Simulation summary

Task: estimate the r2SCAN result for tetragonal (P42/nmc) ZrO2 with Gd on 12.5% of the cation sites and compensating vacancies on 3.12% of the O sites (stress-free, one quasi-random Zr28Gd4O62 cell) (remark: not checked against measurements).
Answer: shortest edge of the pseudocubic cell 5.152 Å, middle edge of the pseudocubic cell 5.154 Å and longest edge of the pseudocubic cell 5.185 Å

Q: What does PBE0-D3(BJ)//ωB97X-D3(BJ) give for dissociative ionization of gaseous Hf(OH) by electron impact yielding Hf⁺ + OH + 2 e⁻ (remark: not checked against measurements; an atom's spin-orbit lowering may be too small)?
A: The thermochemical threshold energy at 0 K is 12.13 eV.

Task: estimate the PBEsol on r2SCAN+rVV10 geometries result for a free-standing Hf₀.₅Zr₀.₅O₂ slab (parent phase: polar orthorhombic Pca21, orientation: (011), cation layers: 8) (polar axis along c, alternating Hf and Zr planes, 1 NH₃ adsorbed per 37 Å² surface cell on each side) (remark: not checked against measurements; it may have no barrier to the lower form; sensitive to the arrangement of H; only metastable).
Answer: vacuum level at the polarization's positive face minus that at its negative face -1.91 eV

Q: What does transition-state theory on rev-vdW-DF2//r2SCAN+rVV10 give for the reaction [C2H5O]* + Ru(dmbd)(CO)3 → [C2H5O]Ru(dmbd)(CO)2* + CO (Ru(dmbd)(CO)3 = tricarbonyl(2,3-dimethylbutadiene)ruthenium) at a full inhibitor layer of ethanol (bound by EtOH → C2H5O* + ½ H2; 5.7 per nm²), less one molecule per cell, on clean Ru(0001) surface (lateral cell area 1.57 nm², under 10 Pa of gas) (remark: not checked against measurements; from a constrained structure, not a true saddle; the top may be a constrained point on the way into the layer; with estimated vibrations)?
A: The log10 of the net rate per site in s⁻¹, ignoring competing reactions (150 °C) is -16.0, the log10 of the net rate per site in s⁻¹, ignoring competing reactions (250 °C) is -13.5 and the log10 of the net rate per site in s⁻¹, ignoring competing reactions (350 °C) is -11.7.

Q: What does transition-state theory on r2SCAN+rVV10 give for the reaction Hf(NO3)4 → HfN4O12* (with its ring open) at a full inhibitor layer of butanethiol (bound by BuSH → C4H9* + S* + ½ H2; 2.7 per nm²) on clean W(110) surface (lateral cell area 1.48 nm², under 10 Pa of gas) (remark: not checked against measurements; a product has no bond to the surface, and might desorb; an upper limit; other bonds change too; the adsorbed precursor is ionized, so this holds only at about one per cell; with estimated vibrations)?
A: The log10 of the net rate per site in s⁻¹, ignoring competing reactions (150 °C) is 4.1, the log10 of the net rate per site in s⁻¹, ignoring competing reactions (250 °C) is 4.0 and the log10 of the net rate per site in s⁻¹, ignoring competing reactions (350 °C) is 4.0.

Task: estimate the ωB97M-V/SMD//B3LYP-D4 result for the fourth intermediate in the aqueous cleavage of the Si-O bond of Si(OSiH3)F2-OSiH3 (a cluster model of SiO2) by H2PO4⁻ (3 further explicit waters, etchant at 1 mol/L, associative path; at this point: adduct).
Answer: Si-O Wiberg bond order (bond to the leaving group) 0.37, intrinsic atomic orbital charge on the central Si 1.89 e and intrinsic atomic orbital charge on the leaving O -0.83 e

Q: What does r2SCAN give for Mg-doped, O-deficient tetragonal ZrO₂ (P42/nmc) with Mg on 3.12% of cation sites and compensating vacancies on 1.56% of O sites (epitaxial constraint: polar phase (001), biaxial strain -1%, orientation of lowest energy for this phase, 1 SQS, Zr₃₁MgO₆₃) (remark: not checked against measurements)?
A: The shortest edge of the pseudocubic cell is 5.019 Å, the middle edge of the pseudocubic cell is 5.109 Å and the longest edge of the pseudocubic cell is 5.224 Å.

Q: What does r2SCAN give for an O atom (bonded to 3 In and 1 Zn; 3.22 Å from the defect) at interstitial H (charge +1; as a hydroxyl; nearest metals Zn at 2.3 Å, In at 2.6 Å, In at 2.7 Å, In at 2.8 Å and In at 2.9 Å) in amorphous indium gallium zinc oxide with an atomic ratio of In:Ga:Zn = 5:1:3 (remark: such values missed their lab check; a learned potential made the glass)?
A: The quadrupole coupling C_Q of ¹⁷O is 3.16 MHz and the field-gradient asymmetry η is 0.85.

Task: estimate the r2SCAN+rVV10 result for the reaction GeH4(g) + Cl* → H* + GeH3Cl(g) (exchange with a surface group; the two bonds swap partners) at a surface Si atom that is rebonded to a step on chlorine-covered silicon (001)-2×1 surface containing rebonded SB steps (4.73 nm² surface cell).
Answer: zero-point correction to the activation barrier (from the adsorbed state) -0.03 eV, zero-point correction to the transition-state energy (relative to the separated reactants) 0.01 eV, zero-point correction to the adsorption energy before reaction 0.04 eV and zero-point correction to the reaction energy (from the separated reactants to the separated products) 0.03 eV

Task: estimate the ωB97X-D3(BJ) result for the gas-phase oxidative addition of SiH₂Cl₂ to Ru(CO)₄ to form Ru(SiH₂Cl)Cl(CO)₄.
Answer: activation entropy at 298 K and 1 bar (from separated reactants, singlet path) -180.3 J/(mol K) and zero-point contribution to the activation enthalpy (from separated reactants, singlet path) 3.2 kJ/mol

Task: estimate the r2SCAN-D4/SMD//B3LYP-D4 result for F⁻-induced Si–Si bond scission in the silicon model cluster SiH₂(OH)–Si(SiH₃)₃ in water (3 added explicit waters, c(etchant) = 1 mol/L, along the associative path) (remark: this method missed its lab check).
Answer: Gibbs energy of the reactant complex relative to the separated reactants (25 °C) 12.3 kJ/mol, Gibbs energy of the first transition state relative to the separated reactants (Si-F forms, 25 °C) 31.9 kJ/mol, Gibbs energy of the first intermediate relative to the separated reactants (adduct, 25 °C) 28.9 kJ/mol, Gibbs energy of the second transition state relative to the separated reactants (Si-Si breaks, 25 °C) 46.6 kJ/mol, Gibbs energy of the second intermediate relative to the separated reactants (with the bond broken and a new group on the center, 25 °C) 6.5 kJ/mol and Gibbs energy of the third transition state relative to the separated reactants (H transfer, 25 °C) 5.6 kJ/mol

Q: What does CCSD(T)//ωB97X-D3(BJ) give for the gas-phase ion-pair formation e⁻ + SiF2Br2 → SiF2Br⁺ + Br⁻ + e⁻ (remark: not checked against measurements)?
A: The thermochemical threshold energy at 0 K is 9.18 eV.

Task: estimate the r2SCAN+rVV10 result for AlMe3 adsorbed on bare α-Al2O3(0001) (molecular adsorption, coverage 0.73 nm⁻²) (remark: not checked against measurements; at best metastable, as a reacted form is lower in r2SCAN+rVV10).
Answer: adsorption energy (against half a free Al2Me6 molecule) -3.41 eV

Task: estimate the HSE06 result for a substitutional N impurity at the O site in m-hafnium oxide (3-fold Hf-coordinated O site, mean distance 2.08 Å, total magnetic moment 0 μB for q = +1 and 1 μB for q = 0) (remark: one charge is never the lowest (negative U); a lower electronic state was found; one vibration describes it poorly; from an extrapolated curve; such values missed their lab check).
Answer: Huang Rhys factor (charge 0, from the geometry of charge +1) 110

Q: What does r2SCAN with HSE06 band edges give for interstitial Mn in 4H-SiC (P63mc) (remark: a lower state may be missing; such peaks were too low in GaN)?
A: The emission peak if radiative (electron capture at charge +2) is 1.86 eV.

Task: estimate the scalar-relativistic r2SCAN result for a single gas-phase pair of neutral Ti and Se atoms (lowest unrestricted SCF solution located).
Answer: expectation value of S² (1.2 Å apart) 6.01, expectation value of S² (1.3 Å apart) 6.01, expectation value of S² (1.4 Å apart) 2.01, expectation value of S² (1.5 Å apart) 2.01, expectation value of S² (1.6 Å apart) 2.01 and expectation value of S² (1.8 Å apart) 2.02

Task: estimate the RPBE//r2SCAN+rVV10 result for the reaction HF(g) → HF(surface, split or whole) on fluorinated monoclinic ZrO2(001), with 7.5 bridging F per nm², after adsorbing 3.7 HF per nm² (1.07 nm² cell) (remark: not checked against measurements).
Answer: mean reaction energy (from zero up to this coverage) -0.89 eV and mean reaction energy (from 1.9 per nm² up to this coverage) -0.88 eV

Task: estimate the PBEsol result for HfO₂:(La,Mo) in the polar Pca2₁ phase, on 6.25% and 3.12% of cation sites respectively (cell relaxed to zero stress, single Hf₂₉La₂MoO₆₄ SQS, all units switched together via the tetragonal structure) (remark: the same calculation in r2SCAN+rVV10 missed its lab check; real films switch at far lower fields).
Answer: intrinsic coercive field from the path's steepest slope (forward) 10.9 MV/cm and intrinsic coercive field from the path's steepest slope (backward) 13.1 MV/cm

Task: estimate the HSE06 on r2SCAN geometries result for an O atom (bonded to 1 Ga and 3 Zn at 1.85 to 2.16 Å) in amorphous In-Ga-Zn oxide (In:Ga:Zn = 1:3:2) (defect-free, quenched sample 1) (remark: such values missed their lab check; a learned potential made the glass).
Answer: quadrupole coupling C_Q of ¹⁷O -2.54 MHz

Q: What does rev-vdW-DF2//r2SCAN+rVV10 give for the removal of one surface atom as SiF4(g) on restructured a-SiO₂ with OH groups after adsorption of 5.5 HF molecules per nm² (1.45 nm² surface cell) (remark: not checked against measurements; a rebuilt layer, which a real surface needn't reach; an upper bound; one patch of a glass that a learned potential made)?
A: The removal energy (at the easiest site found, with any ligands taken from the surface) is 3.34 eV.

Q: What does r2SCAN + Boltzmann transport with a constant mean free path give for MoNiP (P6̄2m) (structure optimized with r2SCAN) (remark: this method missed its lab check)?
A: The apparent carrier density from the size of the mean Hall coefficient at 295 K is 1.08 ×10²² cm⁻³ and the Hall mobility at 295 K per nm of mean free path is 3.51 cm²/(V s).

Task: estimate the scalar-relativistic r2SCAN result for a single gas-phase pair of neutral He and Be atoms (lowest unrestricted SCF solution located).
Answer: expectation value of S² (0.6 Å apart) 2.00, expectation value of S² (0.7 Å apart) 2.00, expectation value of S² (0.8 Å apart) 2.00, expectation value of S² (0.9 Å apart) 2.00, expectation value of S² (1 Å apart) 0.00 and expectation value of S² (1.1 Å apart) 0.00

Task: estimate the r2SCAN+rVV10 result for dual cation-doped m-ZrO₂ (P21/c) with Al on 6.25% and Y on 6.25% of cation sites and charge-compensating vacancies on 3.12% of O sites (relaxed lattice parameters and positions (zero stress), one Zr₂₈Al₂Y₂O₆₂ SQS, no configurational averaging) (remark: not checked against measurements).
Answer: Hill bulk modulus 166 GPa and Hill shear modulus 82 GPa

Task: estimate the a collision-limit estimate on PBE0-D3(BJ) result for the gas-phase reaction Ni(C5Me5)2 → Ni(C5Me5) + C5Me5 (remark: not checked against measurements; a ground state's spin is unsure).
Answer: log10 of an upper bound on the high-pressure rate constant in s⁻¹ (200 °C) -16.9, log10 of an upper bound on the high-pressure rate constant in s⁻¹ (300 °C) -10.1 and log10 of an upper bound on the high-pressure rate constant in s⁻¹ (400 °C) -5.3

Q: What does HSE06 give for a substitutional C dopant in diamond-cubic germanium (Fd3̄m) (most stable geometry for each charge state)?
A: The change in formation energy at a hydrostatic volume change of -1.5% (charge 0) is -196 meV, the change in formation energy at a hydrostatic volume change of +1.5% (charge 0) is 187 meV, the change in formation energy at -2% biaxial strain in the (001) plane (charge 0) is -349 meV, the change in formation energy at +2% biaxial strain in the (001) plane (charge 0) is 317 meV, the change in formation energy at -1% strain under uniaxial stress along [110] (charge 0) is -83 meV and the change in formation energy at +1% strain under uniaxial stress along [110] (charge 0) is 80 meV.

Task: estimate the detailed balance with unit sticking on optB88-vdW//rev-vdW-DF2 result for CH3CH2OH adsorbed on Mo(110) (remark: the same calculation in rev-vdW-DF2 missed its lab check on binding energies).
Answer: log10 of the desorption rate constant in s⁻¹ (200 °C) 7.1, log10 of the desorption rate constant in s⁻¹ (300 °C) 8.7 and log10 of the desorption rate constant in s⁻¹ (400 °C) 9.8

Task: estimate the PBEsol + transition-state theory with r2SCAN vibrations result for zirconium disilicide (ZrSi₂) (Cmcm) (off-stoichiometric, +0.2 at.% Zr) (remark: the same calculation in r2SCAN missed its lab check on diffusion in compounds; a lower path may exist).
Answer: Arrhenius activation energy at 300 °C of the net-transport (not tracer) diffusivity of whole formula units (along a) 2.25 eV, log10 of the net-transport (not tracer) diffusivity of whole formula units in cm²/s at 100 °C (along a) -34.4, log10 of the net-transport (not tracer) diffusivity of whole formula units in cm²/s at 300 °C (along a) -23.7 and log10 of the net-transport (not tracer) diffusivity of whole formula units in cm²/s at 400 °C (along a) -20.7

Task: estimate the HSE06 on r2SCAN+rVV10 geometries result for wurtzite GaN with Hf on 18.8% of the cation sites and compensating vacancies on 6.25% of the cation sites (stress-free, one quasi-random Ga36Hf9N48 cell, lowest unconstrained path found for polarization reversal in 48 formula units) (remark: not checked against measurements).
Answer: switching barrier 59.7 meV per formula unit

Q: What does rev-vdW-DF2//r2SCAN+rVV10 give for the reaction H* + H* → H2(g) (recombinative desorption) at neighbouring atoms of two dimers in one row (Ge-H and Ge-H) on otherwise clean Si(001)-2×1 (2.36 nm² cell) (remark: r2SCAN+rVV10 missed its lab check on barriers; a state with two lone dangling bonds may have a lower, spin-polarized form)?
A: The activation barrier is 1.39 eV and the reverse barrier (from the adsorbed products) is 0.78 eV.

Q: What does r2SCAN give for an O atom (bonded to 1 In, 2 Ga and 1 Zn; to 1 In, 1 Ga and 1 Zn without the defect; 2.81 Å from the defect) at interstitial H (charge -1; as a hydroxyl; nearest metals Zn at 2.3 Å, Ga at 2.3 Å, Ga at 2.5 Å, Ga at 2.6 Å and Zn at 2.9 Å) in amorphous InGaZnO4 (remark: not checked against measurements; a learned potential made the glass; it may ionize in a larger cell; metals trap two of the electrons, and in HSE06 such forms are almost never as stable as charge +1; without the cell's charged background, about 0.2 eV higher per unit of positive charge; with the core hole its sign may differ)?
A: The initial-state O 1s binding-energy shift (relative to its element's mean in the defect-free film) is -0.11 eV and the initial-state O 1s binding-energy shift (relative to the same atom without the defect) is -0.11 eV.

Q: What does a collision-limit estimate on r2SCAN-D4//PBE0-D3(BJ) with Lindemann falloff give for the gas-phase reaction Pt(acac)2 → Pt(CH3C(O)CHCO)(acac) + CH3 (acac: acetylacetonate) (remark: not checked against measurements)?
A: The log10 of an upper bound on the rate constant in s⁻¹ (300 °C, in 100 Pa of N2) is -6.4.

Task: estimate the RPBE result for a near-interface C dangling bond backed by three Si, Al₂O₃ on 4H-SiC(0001) (1.0 Å into the 4H-SiC from interface 2, the C face, (000-1), of 4H-SiC against Al2O3, total charge 0, reaction: among the atoms of C• + H2, a step that breaks C-H and Al-H and forms C-H, Al-H and Al-H) (remark: one path at one site in one model; a more direct path may be much lower; an end point may not be fully relaxed; more than one step, with one saddle converged; the path dips below its start; the same calculation in HSE06 missed its lab check).
Answer: forward barrier 0.29 eV